Simulation summary

RPBE on r2SCAN geometries predicts that a substitutional Sc dopant in Mo [Im-3m] (remark: not checked against measurements) has a dissolution energy of Sc, referenced to bulk Sc of -0.04 eV.

DFT-r2SCAN gives Pd on N's site in Nb2N [P-31m] (the lowest of the inequivalent sites) (remark: not checked against measurements) a heat of solution of palladium (references: bulk Pd, N$_2$) of 7.19 eV.

DFT-r2SCAN gives Si-site Be in NiSi [Pnma] (Δμ$_i$ ≤ 0 and vacancy E$_f$ ≥ 0 as the only bounds on the rich limits, no limits from other compounds) (remark: not checked against measurements) a Be impurity formation energy in the Ni-rich limit, referenced to bulk Be of -0.54 eV and a Be impurity formation energy in the Si-rich limit, referenced to bulk Be of 0.41 eV.

r2SCAN+rVV10 predicts that one Ne atom in amorphous GeS2 (at one cell's lowest site, centred 3.33 Å from the nearest atom of the undisturbed glass, closest contact Ne to S 3.34 Å) (remark: not checked against measurements; a learned potential made the glass) has a gas insertion energy E$_{ins}$ (w.r.t. the free gas, negative for binding) of -0.12 eV and a zero-point energy correction to the solution energy of 0.01 eV.

PBEsol on r2SCAN geometries gives an added Pd atom in a-Ta$_{75}$Si$_{25}$ (relaxation started from the biggest holes in the network, averaged over sites) (remark: not checked against measurements; a learned potential made the glass) a dissolution energy relative to bulk Pd of 0.45 eV.

r2SCAN+rVV10 on r2SCAN geometries gives Mo interstitial in hydrogenated amorphous silicon nitride (a-SiN:H, 20 at.% H) (charge q = +1, E$_F$ − E$_{VBM}$ = E$_g$/2, mean of the per-cell minimum-energy sites) (remark: not checked against measurements; the glass is a bond-switching model) a dissolution energy relative to bulk Mo of 2.35 eV and a solution energy relative to an isolated Mo atom of -3.64 eV.

DFT-r2SCAN gives interstitial Nb in MoP [P-6m2] (remark: not checked against measurements; it pushes an atom of Mo off its site) a dissolution energy of Nb, referenced to bulk Nb of 6.63 eV.

rev-vdW-DF2 on r2SCAN+rVV10 geometries predicts that one Cl2 molecule in organosilicate glass (SiCOH) with one methyl group to each Si (modelled as Si22C22O33H66) (at one cell's lowest site, centred 2.24 Å from the nearest atom of the undisturbed glass, closest contact Cl to O 2.68 Å) (remark: not checked against measurements; the glass is a bond-switching model; for the intact gas, which may also react with the glass) has a gas insertion energy E$_{ins}$ (w.r.t. the free gas, negative for binding) of -0.32 eV.

RPBE on r2SCAN geometries predicts that interstitial Cd in Ta4N3 [I4/mmm] (vacancy-ordered rock-salt structure) (remark: not checked against measurements) has a dissolution energy of Cd, referenced to bulk Cd of 8.08 eV.

HSE06 on r2SCAN geometries predicts that Mo interstitial in hydrogenated amorphous silicon carbonitride (a-SiCN:H, 21 at.% H) (charge q = +1, E$_F$ − E$_{VBM}$ = E$_g$/2, mean of the per-cell minimum-energy sites) (remark: not checked against measurements; the glass is a bond-switching model; the guest binds to a flaw of the glass in some cells; the glass settled further in some cells) has a solution energy relative to an isolated Mo atom of -3.89 eV.

DFT-r2SCAN predicts that Si-site Pd in Ni$_2$Si [Pnma] (remark: not checked against measurements) has a dissolution energy of Pd with elemental bulk Pd and Si as reference states of 1.94 eV.

r2SCAN+rVV10 predicts that one NO molecule in amorphous SiO2 of low density (at one cell's lowest site, centred 3.27 Å from the nearest atom of the undisturbed glass, closest contact N to O 3.06 Å) (remark: not checked against measurements; the glass is a bond-switching model; the search can miss sites where the gas takes an electron or reacts) has a gas insertion energy E$_{ins}$ (w.r.t. the free gas, negative for binding) of -0.34 eV and a zero-point energy correction to the solution energy of 0.02 eV.